compound & space group & case & method & remark & result & lab value \\
\hline
ordered Hf$_{0.25}$Zr$_{0.75}$N & Pm-3m & - & PBEsol & - & volume per atom 12 Å3/atom & - \\
ordered W$_{0.5}$Mo$_{0.5}$ & P2$_{1}$/m & (001) surface, 10.4 Å film & EAM (force field) & - & surface formation energy 2.5 J/m² & - \\
NbAs & I4$_{1}$md & (100) surface, 8.6 Å film & PBEsol & - & average nearest-neighbor distance ⟨d$_{NN}$⟩ 2.555 angstrom; film thickness (nucleus to nucleus) 6.982 angstrom; separation of the closest pair of atoms 2.451 angstrom & - \\
In2Ga4PAs5 & Pmm2 & Al substituting for Ga (next to 3 As and 1 P), 1 in 8 & PBE & doubtful: it includes the strain energy of another functional's geometry & energy of substitution -0.3 eV & - \\
Sc2InN3 & P-3m1 & (10-10) surface, 11.1 Å film & SCAN & - & E$_{vac}$ − E$_{CBM}$ 3.3 eV & - \\
HfVSi & P4/nmm & $\mathrm{Ge_{Si}}$, 1 in 8 & SCAN & doubtful: it includes the strain energy of another functional's geometry & energy of substitution 0.1 eV & - \\
ordered Mg$_{0.5}$Zn$_{0.5}$O & R-3m & - & HSE06+D3(BJ) & - & calculated band gap 4.4 eV & Mg0.5Zn0.5O (alloy): band gap = 4.5 eV (film) \\
Ti$_{2}$RuCu & P4/mmm & (110) surface, 6.5 Å film & rev-vdW-DF2 & - & near-Fermi-level density of states (DOS, window half-width ≈ 0.2 eV) 0.993 states/eV per atom & - \\
OsSb2 & - & (100) film, about 9 Å thick, with P for the outermost Sb & PBEsol & - & near-Fermi-level density of states (DOS, window half-width ≈ 0.2 eV) 0.548 states/eV per atom & - \\
Ta$_{2}$VC$_{3}$ & Immm & (001) surface, 14.0 Å film & PBE & - & surface formation energy 3.5 J/m² & - \\
AgAlCl$_{4}$ & C2/m & sheet, 3 layers & rev-vdW-DF2 & - & ionisation energy 6.7 eV & - \\
Co & - & (110) film, about 9 Å thick, with Pd for the outermost Co & LDA & - & net magnetization 1.3 Bohr magnetons per atom & - \\
zabuyelite (Li$_{2}$CO$_{3}$) & - & (001) surface, 8.4 Å film & optB88-vdW & - & E$_{vac}$ − E$_{CBM}$ 1.3 eV & - \\
zinc-blende InN & - & (110) surface, 3.5 Å film & PBEsol & - & calculated min. direct gap 1.160 eV & bulk InN (zincblende, F-43m): band gap = 0.61 eV (direct) \\
Sc$_{2}$AlN$_{3}$ & C2/c & - & PBEsol & doubtful & average electron effective mass 0.29 m0 & - \\
ordered Ge$_{0.5}$Si$_{0.5}$O$_{2}$ & P2$_{1}$/c & (010) surface, 10.9 Å film & r2SCAN+D3(BJ)-ATM & - & E$_{vac}$ − E$_{CBM}$ 5.0 eV & - \\